Calculated properties

* orthorhombic Cu9AlIn2 (Immm, #71): DFT (PBEsol) average DOS within approximately ±0.4 eV of the Fermi level 0.265 states/eV per atom, mixing enthalpy with respect to Fm-3m Cu3Al and Fm-3m Cu3In -1.581 meV/atom
* cubic Cu3AsSe4 (P-43m, #215): optPBE-vdW average DOS within approximately ±0.4 eV of the Fermi level 0.477 states/eV per atom
* B1 niobium(IV) carbide, Bi substitutional on Nb, 1 out of 16: DFT (PBEsol) average DOS within approximately ±0.4 eV of the Fermi level 0.331 states/eV per atom
* tetragonal LaZnSi (I41md, #109), neutral H in an interstitial position, 30-atom supercell: DFT (PBEsol) average DOS within approximately ±0.4 eV of the Fermi level 0.574 states/eV per atom
* Hf2Zr4CN5 (Pmmm): DFT (PBEsol) average DOS within approximately ±0.4 eV of the Fermi level 0.305 states/eV per atom
* CrSnS2 (P-1), N substituting for S, 1 in 16: DFT (PBEsol) average DOS within approximately ±0.4 eV of the Fermi level 0.431 states/eV per atom, spin polarization near the Fermi level 2.31 %, net spin magnetic moment per cell 0.382 μB, largest atomic spin magnetic moment 1.922 μB
* tetragonal MgSc2Sn2 (P4/mbm, #127): TPSS average DOS within approximately ±0.4 eV of the Fermi level 0.510 states/eV per atom
* tetragonal V3W (P4/mmm, #123), Mo substitutional on W, 1 out of 8: DFT (r2SCAN) average DOS within approximately ±0.4 eV of the Fermi level 1.302 states/eV per atom
* orthorhombic LaCoC2 (Amm2, #38): DFT (r2SCAN) average DOS within approximately ±0.4 eV of the Fermi level 0.398 states/eV per atom
* tetragonal Mg2Pt9Ag (P4/mmm, #123): DFT (r2SCAN) average DOS within approximately ±0.4 eV of the Fermi level 0.745 states/eV per atom
* cubic CoGaSn (F-43m, #216): v2-sregTM average DOS within approximately ±0.4 eV of the Fermi level 0.700 states/eV per atom
* Ti2Ir6B (Fm-3m): DFT-LDA average DOS within approximately ±0.4 eV of the Fermi level 0.396 states/eV per atom